amorphous InGaZnO4 of low density (5.53 g/cm³), Zn atom (bonded to 4 O at 1.91 to 1.98 Å), defect-free, quenched sample 6 by LAK on r²SCAN geometries (remark: such values missed their lab check; a learned potential made the glass; the sign means little, as η is near 1) => ⁶⁷Zn quadrupole coupling C_Q (eQV_zz/h) 13.1 MHz